DFT results

Q: What does rev-vdW-DF2 give for the band of the O-H stretch of hydrogen-bonded OH bonded to Si (one mode per cell) at the reacting site after the step O-HfCl3* + O → O-HfOCl2* + Cl (earlier: HfCl4 binds at O-H and loses Cl as HCl) on low-cristobalite SiO<sub>2</sub>(101) (single-silanol coverage: 4.9 nm⁻²) (1.6 nm² supercell) (remark: such values missed their lab check in r2SCAN+rVV10; the product may have lower forms)?
A: The harmonic wavenumber is 3105 cm-1.